Computed values

Hf2ZrIrN (Cmcm), Pb-on-Ir substitution, 1 in 6 by PET-OMAD-S (machine-learned potential) => substitutional energy 1.99 eV
PtAs (P-3m1), Cu-on-Pt substitution, 1 in 18 by HSE06 hybrid DFT (remark: doubtful: it includes the strain energy of another functional's geometry) => substitutional energy 1.44 eV